Compound, Symmetry, System, Method, Remark, Result
Cs4CrSe3S, Cm, -, r²SCAN, doubtful, CBM effective mass 2.25 m₀
TaFe, Pm-3m, "(110) surface, 8.6 Å film", r²SCAN, doubtful: it includes the strain energy of another functional's geometry, specific surface energy 2.80 J m-2